| Formula | System | Functional | Remark | Result |
|---|---|---|---|---|
| α-cristobalite SiO2(101) with 4.9 single silanols per nm² | etch step (*O)3SiF + HF(g) + MeOH(g) → (*O)2SiF2 + *OH + CH3OH(g) (HF breaking the Si-O back bond, with MeOH as the proton's relay), 1.63 nm² cell | r²SCAN+rVV10 | - | equilibrium length of the product's new Si-F bond 1.58 Å; equilibrium length of the product's new O-H bond 0.97 Å |
| amorphous Si3N4 with 4.3 NH2 and 4.3 NH per nm² | etch step (*N)3Si(NH2) + HF(g) + HF(g) → (*N)3SiF + HF(g) + NH3(g) (HF replacing NH2, with a second HF as the proton's relay), at the Si that starts bonded to N at 1.72, N at 1.75, N at 1.77 and N at 1.77 Å, whose 1.72 Å bond breaks, 1.16 nm² cell | r²SCAN+rVV10 | its edge-sharing tetrahedra may be unusually reactive; one patch of a glass that a learned potential made; one site of one small amorphous model; the surface is metastable, as it has a lower form | equilibrium length of the product's new Si-F bond 1.61 Å |
| hydrogen-passivated Si$_{0.5}$Ge$_{0.5}$(100)-2×1 surface with a single H bonded to every dimer atom | etch step (*GeH)(*Si)2SiF + HF(g) + H2O(g) → (*GeH)(*Si)SiF2 + *SiH + H2O(g) (HF breaking the Si-Si back bond, with H2O as the proton's relay), silicon atom with starting bonds of 1.62 Å to fluorine, 2.35 and 2.36 Å to silicon and 2.46 Å to germanium, losing the 2.36 Å bond, 1.22 nm² simulation cell | r²SCAN+rVV10 | one random arrangement of the alloy | equilibrium length of the product's new Si-F bond 1.60 Å; equilibrium length of the product's new Si-H bond 1.49 Å |
| dimer-reconstructed Si(100)-(2×1) surface with each dimer atom capped by one F | etch step (*Si)2(*SiF)Si• + COF2(g) → (*Si)2(*SiF)SiF + COF(g) (the dangling bond taking F from COF2), 1.18 nm² slab cell | r²SCAN+rVV10 | - | d_Si-F (new bond, product) 1.60 Å |